non-crystalline InGaZnO4, O atom (bonded to 1 Ga and 2 Zn; 2.97 Å from the defect) at interstitial H (charge +1; as a hydroxyl; nearest metals Ga at 2.4 Å, In at 2.6 Å, Ga at 2.8 Å, Ga at 2.9 Å and Zn at 3.0 Å) / r2SCAN meta-GGA (remark: such values missed their lab check; a learned potential made the glass; includes a lasting rearrangement of the glass) / ¹⁷O quadrupolar coupling constant C_Q 5.05 MHz / asymmetry ηQ of the quadrupole coupling tensor 0.43
gas-phase reaction [ZnCl(NEtMe)]2 → 2 ZnCl(NEtMe) / PBE0-D3(BJ) (remark: not checked against measurements) / dissociation enthalpy at 298 K 178.0 kJ mol⁻¹ / reaction entropy at 298 K and 1 bar 217 J/(mol K)
wurtzite gallium nitride [No. 186], Ti_i defect, net spin 0 μB at charge +4 and 1 μB at charge +3 / HSE06 hybrid DFT (remark: an unsure charge correction; such values missed their lab check) / Franck–Condon shift dFC in charge state +4, from the geometry of charge state +3 0.67 eV / mean number of phonons emitted (Huang–Rhys factor) on relaxing in charge state +4 from the charge +3 geometry 16 / effective phonon energy ħΩ in charge state +4, along the +4/+3 configuration coordinate 37 meV / Franck–Condon shift dFC in charge state +3, from the geometry of charge state +4 0.76 eV / mean number of phonons emitted (Huang–Rhys factor) on relaxing in charge state +3 from the charge +4 geometry 18 / effective phonon energy ħΩ in charge state +3, along the +4/+3 configuration coordinate 37 meV
aqueous [PtCl3(OH)2(H2O)]⁻, octahedral, singlet / ωB97M-V/SMD//B3LYP-D4 with no outer waters (remark: a species may have a lower form) / HOMO eigenvalue -9.798 eV / LUMO eigenvalue (state may have diffuse character) -0.818 eV / ΔE_solv (continuum model) -275.5 kJ mol⁻¹ / electric dipole moment μ (centre-of-mass origin) 9.21 D